{"formula": "MoAl4", "sg": "Cm, monoclinic", "case": "platinum at the molybdenum position (10-fold site), 1 in 6", "xc": "DFT (r2SCAN)", "DOS near EF (about ±0.4 eV) [states/eV per atom]": 0.272}
{"formula": "Sr3In2P4", "sg": "Pnnm, orthorhombic", "xc": "DFT (r2SCAN)", "atomic volume [Å³/atom]": 27.1}
{"formula": "TaRu2Fe", "sg": "Fm-3m, cubic", "xc": "TM", "DOS near EF (about ±0.4 eV) [states/eV per atom]": 0.618, "spin polarization P close to the Fermi level [%]": -28.10, "max. atomic spin moment ms [μ_B]": 3.247}
{"formula": "Sc3Pd4Ag", "sg": "R-3m, rhombohedral", "xc": "r2SCAN+rVV10", "DOS near EF (about ±0.4 eV) [states/eV per atom]": 0.561}
{"formula": "Al2MoO6", "sg": "P42/mnm, tetragonal", "xc": "DFT-PBEsol", "electron effective mass [mₑ]": 0.93}
{"formula": "B2S2O9", "sg": "C2, monoclinic", "case": "ultrathin sheet, 2 layers", "xc": "rVV10", "E_vac − E_VBM [eV]": 9.52}
{"formula": "Sr2Pt3Zn6", "sg": "P-62m, hexagonal", "xc": "PET-OMat-S (machine-learned potential)", "elastic constant C44 [GPa]": 18.72, "νH": 0.333, "longitudinal acoustic velocity (polycrystalline average) [km s⁻¹]": 3.234, "aggregate shear-wave velocity VS [km s⁻¹]": 1.617, "Debye temperature derived from elastic moduli [K]": 197.6}
{"formula": "Rb2NiS2", "sg": "Immm, orthorhombic", "case": "(100) face, 10.3 Å film", "xc": "EV93", "E_vac − E_VBM [eV]": 1.82}
{"formula": "Al4HfZr2C6", "sg": "R-3m, rhombohedral", "case": "(10-11) face, 8.6 Å film", "xc": "hybrid DFT (HSE06)", "DOS near EF (about ±0.2 eV) [states/eV per atom]": 0.204}
{"formula": "ordered Ba0.5Sr1.5PdAg3Ga4", "sg": "Fmm2, orthorhombic", "xc": "PET-MAD-S 1.6 (machine-learned potential)", "enthalpy of formation [eV/atom]": -0.42}
{"formula": "Nb2Sn3S10", "sg": "C2/m, monoclinic", "case": "ultrathin sheet, 1 layer", "xc": "HISS", "calculated direct gap Eg,dir [eV]": 0.695}
{"formula": "Mg3La3Pt2Pd", "sg": "P-62m, hexagonal", "xc": "DFT (r2SCAN)", "enthalpy of formation [eV/atom]": -0.87}